DFT results

We ran r2SCAN+rVV10//PBE0-D3(BJ) on the gas-phase reaction SiH3CH3 → SiH2CH3 + H (remark: not checked against measurements) and found that its reaction enthalpy at 298 K is 369.0 kJ/mol. When decomposition of surface-bound Rh(cyclo-CCHCHCHCH)(CH2CHCHCH2) to adsorbed Rh(CH2CHCHCH2) and adsorbed cyclo-CCHCHCHCH on rhodium (211) is calculated with RPBE//rev-vdW-DF2 (remark: this method puts whole depositions too far uphill), the reaction energy (each species adsorbed separately) is 0.02 eV.